Calculated properties

crystal; space group; system; method; energy change on hydrolysis to give NH3 [eV per H₂O]
Hf3TiN4; R-3m; anion: N; DFT-r2SCAN; -1.79
GaN; -; anion: N; DFT-r2SCAN; -0.59